DFT results

a-Si₃N₄ with 4.3 NH₂/nm² and 4.3 NH/nm², reaction N-H* + RuCpEt(CO)2 → N-RuEt(CO)2* + CpH (RuCpEt(CO)2 = dicarbonyl(cyclopentadienyl)(ethyl)ruthenium) at a full inhibitor layer of acetylacetone (enol) (bound by Hacac + NH2* → C5H7O2* + NH3; 3.4 per nm²), less one molecule per cell,, slab cell with a surface area of 1.16 nm² | ωB97M-V//r²SCAN+rVV10 (remark: not checked against measurements; its edge-sharing tetrahedra may be unusually reactive; one patch of a glass that a learned potential made; the separated products may be too high; the slab has a lower form) | reaction energy to the fully separated products, referenced to the separated reactants 1.91 eV
dissociation of adsorbed CH₂CH into CH₂C* and H* on Si-terminated t-WSi₂(112) (tetragonal) | r²SCAN+rVV10//rev-vdW-DF2 (remark: not checked against measurements; the surface itself rearranges) | ΔE of reaction with adsorbates at infinite separation -0.21 eV
reaction Ru(EtCp)(dmpd)* → Ru(EtCp)* + dmpd* on Ru(0001), dmpd: 2,4-dimethylpentadienyl | optB88-vdW//rev-vdW-DF2 (remark: this method puts whole depositions too far uphill; an adsorbed state has a lower form, perhaps behind a barrier) | ΔE of reaction with adsorbates at infinite separation -2.63 eV
MoO(OH)* → MoO* + OH* on Si-terminated tetragonal MoSi₂(112) | r²SCAN+rVV10//rev-vdW-DF2 (remark: this method puts whole depositions too far uphill) | ΔE of reaction with adsorbates at infinite separation -0.33 eV
clean TiN(100), reaction RuO4 → RuO3* + O* at a full inhibitor layer of butylphosphonic acid (bound by BuPO3H2 → PC4H10O3* + ½ H2; 5.6 per nm²), less one molecule per cell,, slab cell with a surface area of 1.78 nm² | r²SCAN+rVV10 (remark: not checked against measurements; a surface atom is drawn up, over an unknown barrier; its electronic state is in doubt) | adsorbed-product state energy with respect to the isolated reactants -3.94 eV
silicon (100)-(2×1) with a single hydrogen on each dimer atom, etch step (*Ge)(*Si)(*SiH)SiH + F2(g) → (*Si)(*SiH)SiHF + *GeF (F2 breaking the Si-Ge back bond; Ge in place of one of the site's Si neighbours), A = 1.18 nm² per surface cell | RPBE//r²SCAN+rVV10 (remark: not checked against measurements) | ΔE from the separated reactants to the product -5.38 eV
clean W(110) surface, reaction AlMe3 → AlMe2* + Me* (AlMe3 = trimethylaluminium) at a full inhibitor layer of aniline (bound by aniline → C6H6N* + ½ H2; 2.0 per nm²), slab cell with a surface area of 1.48 nm² | optB88-vdW//r²SCAN+rVV10 (remark: not checked against measurements) | adsorbed-product state energy with respect to the isolated reactants -1.35 eV
CH₃N(CH₂)CH₃* → CH₃N(CH)CH₃* + H* on Al/Ni-terminated NiAl(110) | r²SCAN+rVV10//rev-vdW-DF2 (remark: not checked against measurements) | ΔE of reaction with adsorbates at infinite separation 0.13 eV
pristine C54-TiSi₂(001), reaction Mo(NtBu)2(NMe2)2 → Mo(NtBu)(NMe2)2* + NtBu* (Mo(NtBu)2(NMe2)2 = bis(tert-butylimido)bis(dimethylamido)molybdenum), slab cell with a surface area of 1.57 nm² | optB88-vdW//r²SCAN+rVV10 (remark: not checked against measurements; other bonds change too; the slab has a lower form) | E(adsorbed products) − E(separated reactants), with the surface annealed -4.40 eV
clean Si(001)-(2×1) with a single substitutional Ge in the top layer, at the nearest equivalent site not directly bonded to the reaction site, reaction PH3(g) → PH2* + H* (dissociative adsorption) at the two atoms of one dimer (bare Si and bare Si), lateral cell area of 2.36 nm² | RPBE//r²SCAN+rVV10 (remark: not checked against measurements) | ΔE_rxn from the separated reactants to the product -1.72 eV
clean Mo(110) surface, reaction MoF6 → MoF4* + F* + F* (in which further bonds part too), slab cell with a surface area of 1.12 nm² | optB88-vdW//r²SCAN+rVV10 (remark: not checked against measurements; other bonds change too) | E(adsorbed products) − E(separated reactants), with the surface annealed -5.32 eV
Ir(111) with its terrace covered by 8.8 O per nm², etch step *IrO + *O → IrO2(g) (the Ir is an adatom, and takes O from the terrace), A = 1.02 nm² per surface cell | RPBE//r²SCAN+rVV10 (remark: not checked against measurements; the open-shell product is less sure) | reaction energy to the separated products 0.72 eV
TiSi₂O₆ glass, reaction Ti-O + H2O → Ti-OH + H-O of one molecule with one Ti-O bond, at a 1.79 Å scissile bond chosen as representative, where the attacked titanium has 4 O ligands and the leaving oxygen binds 1 Si and 1 Ti at 165° to the bond | rev-vdW-DF2 on r²SCAN+rVV10 geometries (remark: the same calculation in r2SCAN+rVV10 missed its lab check on reaction energies; a learned potential made the glass; other bonds change too; the search is unsure in glasses with a metal; the attacked bond doesn't fully break; counted from a lower form of the glass) | energy change on reaction, starting from the free gas and the gas-free glass (negative when favoured) 0.10 eV
a-Al₂O₃ (7.2 OH/nm²), reaction [C5H7O2]* + Mo(cht)(CO)3 → [C5H7O2]Mo(cht)(CO)2* + CO (Mo(cht)(CO)3 = tricarbonyl(cycloheptatriene)molybdenum) at a full inhibitor layer of acetylacetone (enol) (bound by Hacac + OH* → C5H7O2* + H2O; 3.6 per nm²), less one molecule per cell,, slab cell with a surface area of 1.11 nm² | HSE06-D3(BJ)//r²SCAN+rVV10 (remark: not checked against measurements; one patch of a glass that a learned potential made; the slab has a lower form) | adsorbed-product state energy with respect to the isolated reactants 0.43 eV | reaction energy to the fully separated products, referenced to the separated reactants 0.73 eV
AlN glass, reaction Al-N + HCl → Al-Cl + H-N of one molecule with one Al-N bond, for one 1.92 Å bond chosen as representative, with 4 N around the Al under attack and 4 Al around the leaving N, at 102°, 106° and 124° to the bond | r²SCAN on r²SCAN+rVV10 geometries (remark: the same calculation in r2SCAN+rVV10 missed its lab check on reaction energies; a learned potential made the glass; other bonds change too; the search is unsure in glasses with a metal; the molecule falls apart with no barrier) | energy change on reaction, starting from the free gas and the gas-free glass (negative when favoured) 2.60 eV
*SiCl₃N(CH₃)₂ → *N(CH₃)₂ + *SiCl₃ on the Si-terminated (111) facet of CoSi₂ | r²SCAN+rVV10//rev-vdW-DF2 (remark: not checked against measurements) | ΔE of reaction with adsorbates at infinite separation -1.00 eV
2×1-reconstructed clean Ge(001), reaction SiH2(g) → SiH2* (addition to dangling bonds; the Si atom bridges the two sites) at the two atoms of one dimer (bare Ge and bare Ge), lateral cell area of 2.56 nm² | rev-vdW-DF2//r²SCAN+rVV10 (remark: not checked against measurements; a structure isn't fully relaxed) | ΔE_rxn from the separated reactants to the product -2.64 eV
Nb(110) with its terrace covered by 0.8 Cl per nm², etch step *NbCl + *Cl → NbCl2(g) (the Nb is an adatom, and takes Cl from the terrace), A = 1.23 nm² per surface cell | r²SCAN+rVV10 (remark: not checked against measurements; the open-shell product is less sure) | reaction energy to the separated products 5.56 eV | desorption energy of the product molecule 5.46 eV
loss of one CH₃C(CH₂)CH₃ ligand from Ru(CH₃C(CH₂)CH₃)Cl(CO)₃* to form RuCl(CO)₃* and CH₃C(CH₂)CH₃* on aluminum-terminated RuAl(100) | RPBE//rev-vdW-DF2 (remark: this method puts whole depositions too far uphill) | ΔE of reaction with adsorbates at infinite separation -0.56 eV
conversion of MoO₂(NH)Cl₂* and H* to MoO₂(NH)Cl* and HCl* on the mixed Mo–N termination of β-Mo₂N(001) | r²SCAN+rVV10//rev-vdW-DF2 (remark: this method puts whole depositions too far uphill; the program warned about an electronic state) | ΔE of reaction with adsorbates at infinite separation 0.78 eV
reaction Rh(acac)(cod)* + H* → Rh(cod)* + Hacac* on Rh(111), Hacac: acetylacetone (enol), acac: acetylacetonate, cod: 1,5-cyclooctadiene | optB88-vdW//rev-vdW-DF2 (remark: this method puts whole depositions too far uphill) | ΔE of reaction with adsorbates at infinite separation 0.15 eV
clean Cu(111) surface, reaction MoCl5 → MoCl4* + Cl* at a full inhibitor layer of ethanol (bound by EtOH → C2H5O* + ½ H2; 4.7 per nm²), slab cell with a surface area of 1.48 nm² | rev-vdW-DF2//r²SCAN+rVV10 (remark: not checked against measurements; the inhibitors move aside, over an unknown barrier) | adsorbed-product state energy with respect to the isolated reactants -1.70 eV
a-SiO₂ (4.1 OH/nm²), reaction O-H* + Ru(EtCp)(dmpd) → O-Ru(EtCp)* + Hdmpd (Ru(EtCp)(dmpd) = (2,4-dimethylpentadienyl)(ethylcyclopentadienyl)ruthenium) at a full inhibitor layer of (dimethylamino)trimethylsilane (bound by SiMe3(NMe2) + H* → SiC3H9* + C2H7N; 2.8 per nm²), less one molecule per cell,, slab cell with a surface area of 1.45 nm² | r²SCAN+rVV10 (remark: not checked against measurements; one patch of a glass that a learned potential made; the slab has a lower form) | adsorbed-product state energy with respect to the isolated reactants -0.07 eV | reaction energy to the fully separated products, referenced to the separated reactants 1.33 eV
hydroxylated anatase TiO2(001), with 4.7 terminal OH per nm², reaction O-H* + TiCl4 → O-TiCl3* + HCl (first ligand exchange), 1.28 nm² cell | RPBE//r²SCAN+rVV10 (remark: not checked against measurements) | energy change from the separated reactants to the separated products, at the energetically preferred site found 0.75 eV